Simulation summary

β-Si3N4 (space group P63/m), vacancy of Si, charge -1, spin 1/2, about C1 symmetry, nucleus: N with 2 Si at 1.63 Å, 3.18 Å from the atom with the most spin by HSE06 → ¹⁴N A-tensor eigenvalue of smallest magnitude 4.89 MHz, principal component of A(¹⁴N) with the second-largest magnitude 4.95 MHz, largest-magnitude principal value of the ¹⁴N hyperfine tensor 9.06 MHz, core spin-polarisation contribution to the ¹⁴N Fermi contact term -1.18 MHz